First-principles data

diamond cubic silicon (space group Fd-3m) by HSE06@PBE -> calculated Eg 1.16 eV; vs observed: band gap 1.11 eV (300 K)